Calculated properties

PBEsol gives NiCoTi$_{2}$Ge$_{2}$ (space group Pmc2$_{1}$) a volume of 13.4 Å³/atom.
HSE06 predicts that HgMgGe$_{2}$P$_{4}$ (space group I$\bar{4}$) (+1.2% uniaxial strain along [001]) has a volume of 22.2 Å³/atom.
LAK gives GaBSi$_{4}$As$_{2}$ (space group I$\bar{4}$) (remark: doubtful: it includes the strain energy of another functional's geometry) a formation energy of 0.04 eV per atom.
LDA predicts that AuMo$_{2}$Se$_{4}$ (space group Fd$\bar{3}$m) (on the lattice of Cr2AuSe4) has a D(E) averaged from about 0.4 eV below to about 0.4 eV above E$_{F}$ of 1.038 states/eV per atom, a spin polarisation of the electronic states near the Fermi level of 6.93 % and a largest atomic spin magnetic moment of 0.261 μ_B.
MACE-MPA-0 (machine-learned potential) predicts that ZnSiBiSb (space group I2$_{1}$2$_{1}$2$_{1}$) has an isotropic shear modulus μ (Hill approximation) of 15.08 GPa, a Young's modulus (Voigt–Reuss–Hill average) of 40.88 GPa, a Poisson's ratio (Voigt–Reuss–Hill average) of 0.355, a polycrystalline P-wave velocity of 3.366 km/s, a polycrystalline shear wave velocity of 1.595 km/s and an elastic Debye temperature θ$_{D}$ of 172.5 K.
r2SCAN gives CdAg$_{2}$SiSeTe$_{3}$ (space group P1) (P1 order with 42% unlike pairs) a formation energy of -0.26 eV per atom.
vdW-DF-cx gives KGaPbS4 (space group I-4) (on the lattice of KGaSnS4) a computed E$_{g}$ (direct) of 1.823 eV.
HSE06 predicts that Pb$_{2}$GeHgTe$_{4}$ (space group Cmmm) has a D(E) averaged from about 0.2 eV below to about 0.2 eV above E$_{F}$ of 0.209 states/eV per atom.
MACE-MPA-0 (machine-learned potential) predicts that BiWTi$_{2}$Zr$_{4}$ (space group Amm2) has a formation energy of -0.01 eV per atom.
SCAN+rVV10 gives AuIn5 (space group Cmmm) a D(E) averaged from about 0.2 eV below to about 0.2 eV above E$_{F}$ of 0.461 states/eV per atom.
r²SCAN-L predicts that InCoHf$_{2}$ (space group P4/mmm) (spins ferromagnetic) has a D(E) averaged from about 0.4 eV below to about 0.4 eV above E$_{F}$ of 0.771 states/eV per atom, a spin polarisation of the electronic states near the Fermi level of 11.09 % and a largest atomic spin magnetic moment of 0.980 μ_B.
r2SCAN gives Ge$_{4}$SeTe$_{3}$ (space group Cm) a volume of 27.0 Å³/atom.
PBEsol gives Zn$_{2}$CoMn (space group I4/mmm) (at 9 GPa) a magnetic moment per atom of 1.04 μ_B/atom.
SevenNet-l3i5 (machine-learned potential) gives Co$_{2}$P (space group I4/mmm) an elastic Debye temperature θ$_{D}$ of 457.4 K.
SCAN+rVV10 gives CuMnTi$_{4}$ (space group P4/mmm) (remark: doubtful: it includes the strain energy of another functional's geometry) a formation energy of -0.10 eV per atom.
PBEsol predicts that Cd$_{2}$ZnRh$_{4}$Fe (space group P4/mmm) (remark: not the ground state) has a lowest ω$_{opt}$(Γ) (< 0 if imaginary) of 46.62 cm^-1.
MACE-MPA-0 (machine-learned potential) gives RhRuZrMg (space group P$\bar{4}$2m) a formation energy of -0.55 eV per atom.
RPA@r²SCAN gives AlIrNbLi (space group P4/nmm) an energy relative to the ordered F$\bar{4}$3m structure of 218.2 meV/atom.
r2SCAN gives PbCs$_{2}$F$_{2}$Cl$_{4}$ (space group I4/mmm) (remark: doubtful) a hole effective mass (harmonic mean over directions) of 1.434 m0.
SCAN+rVV10 gives Sn$_{4}$InBa (space group Immm) a volume of 30.0 Å³/atom.
HSE06 predicts that NiCo$_{2}$Mo$_{3}$ (space group P$\bar{6}$m2) has a computed band gap of 0.00 eV.
HSE06+D3 gives Al$_{2}$Ga$_{6}$Se$_{5}$S$_{3}$ (space group P3m1) a unit-cell edge length a of 3.687 Å, a cell parameter along the c axis of 32.51 Å, a D$_{calc}$ of 4.180 g/cm3, an average distance from each atom to its closest neighbor of 2.405 Å, a shortest bond length from Al to its first coordination sphere of 2.338 Å and a first-shell Al bond distance (max.) of 2.504 Å.
HSE06 gives CoTeI (space group P2$_{1}$/m) a computed E$_{g}$ (direct) of 1.394 eV.
PBEsol predicts that Ni3B (space group I-42m) (on the lattice of Fe3B) has a computed band gap of 0.00 eV. Experimentally, unstrained Ni3B (Pnma) has a band gap of 0 eV (a metal, no gap).